At the ωB97M-V//PBE0-D3(BJ) level, the gas-phase reaction TiF4(NMe3) → TiF4 + NMe3 (remark: not checked against measurements) shows a bond dissociation enthalpy at 298 K of 92.3 kJ/mol, a Gibbs energy of reaction at 298 K and 1 bar of 43 kJ/mol, a Gibbs energy of reaction at 500 K and 1 bar of 9 kJ/mol and a Gibbs energy of reaction at 700 K and 1 bar of -24 kJ/mol.

At the r²SCAN-D4//PBE0-D3(BJ) level, the gas-phase reaction Bi(SiH3)3 → Bi(SiH3)2 + SiH3 (remark: not checked against measurements) shows a bond dissociation enthalpy at 298 K of 205.9 kJ/mol.

According to PBE0-D3(BJ), the gas-phase reaction ZrCl4(OMe2) → ZrCl4 + Me2O (remark: not checked against measurements) has a bond dissociation enthalpy at 298 K of 64.7 kJ/mol and a reaction entropy at 298 K and 1 bar of 148 J/(mol K).

At the CCSD(T)//PBE0-D3(BJ) level, the gas-phase reaction SiCl4(C2H4) → SiCl4 + C2H4 (remark: not checked against measurements; a ligand is only loosely held) shows a bond dissociation enthalpy at 298 K of 3.6 kJ/mol.

At the CCSD(T)//PBE0-D3(BJ) level, the gas-phase reaction AuCl(NMe3) → AuCl + NMe3 shows a bond dissociation enthalpy at 298 K of 214.1 kJ/mol.

At the ωB97M(2)//PBE0-D3(BJ) level, the gas-phase reaction InMe2(NHMe) → InMe2 + NHMe (remark: not checked against measurements) shows a bond dissociation enthalpy at 298 K of 295.3 kJ/mol.

According to ωB97M-V//PBE0-D3(BJ), the gas-phase reaction Mo(O)Et4 → Mo(O)Et3 + Et has a bond dissociation enthalpy at 298 K of 127.8 kJ/mol, a Gibbs energy of reaction at 298 K and 1 bar of 59 kJ/mol, a Gibbs energy of reaction at 500 K and 1 bar of 14 kJ/mol and a Gibbs energy of reaction at 700 K and 1 bar of -30 kJ/mol.

According to PBE0-D3(BJ), the gas-phase reaction PH2(OSiMe3) → PH2 + OSiMe3 (remark: not checked against measurements) has a bond dissociation enthalpy at 298 K of 370.7 kJ/mol and a reaction entropy at 298 K and 1 bar of 164 J/(mol K).

According to r²SCAN-D4//PBE0-D3(BJ), the gas-phase reaction YCl3(SMe2) → YCl3 + Me2S (remark: not checked against measurements) has a bond dissociation enthalpy at 298 K of 122.2 kJ/mol.

At the r²SCAN-D4//PBE0-D3(BJ) level, the gas-phase reaction GaCl3(NMe3) → GaCl3 + NMe3 (remark: this method missed its lab check) shows a bond dissociation enthalpy at 298 K of 158.5 kJ/mol.

At the ωB97M-V//PBE0-D3(BJ) level, the gas-phase reaction Si(NMe2)3(NC4H8) → Si(NMe2)3 + NC4H8 (NC4H8: pyrrolidino) (remark: not checked against measurements) shows a bond dissociation enthalpy at 298 K of 417.8 kJ/mol, a Gibbs energy of reaction at 298 K and 1 bar of 354 kJ/mol, a Gibbs energy of reaction at 500 K and 1 bar of 310 kJ/mol and a Gibbs energy of reaction at 700 K and 1 bar of 265 kJ/mol.

According to ωB97M-V//PBE0-D3(BJ), the gas-phase reaction BH2(iPr) → BH2 + iPr (remark: not checked against measurements) has a bond dissociation enthalpy at 298 K of 417.9 kJ/mol, a Gibbs energy of reaction at 298 K and 1 bar of 366 kJ/mol, a Gibbs energy of reaction at 500 K and 1 bar of 332 kJ/mol and a Gibbs energy of reaction at 700 K and 1 bar of 297 kJ/mol.